We ran PET-MAD-S 1.6 (machine-learned potential) on Ti5Ru3 (P4/mmm, #123) and found that its elastic constant C44 is 74.43 GPa, its Poisson's ratio (Hill average) is 0.259, its longitudinal speed of sound in a polycrystal is 5.723 km/s, its transverse speed of sound in a polycrystal is 3.262 km/s and its elastic Debye temperature is 436.0 K.

When BaSrAu4Al2Sn2 (Imma, #74) is calculated with r2SCAN, the energy of formation is -0.66 eV per atom.

When the Zr5NbC6 (010) surface (C2/m, #12) (4.9 Å thick) is calculated with optPBE-vdW, the work function is 3.58 eV.

When ScCl2Br (C2/m, #12) is calculated with rev-vdW-DF2, the bulk modulus is 17 GPa.